Computed values

| Crystal | Space group | Case | Functional | Bulk modulus K [GPa] |
|---|---|---|---|---|
| Hf-Ti-Zn-Al compound HfTi2Zn2Al2 | Cm | Cm order with 70% unlike pairs | SevenNet-0 (machine-learned potential) | 105 |